Calculated properties

formula & space group & method & ρ(300 K) for 8 nm × 8 nm wire from r2SCAN [μΩ-cm] \\
\hline
Cu4GaLa & Cmmm & r2SCAN meta-GGA & 26.1 \\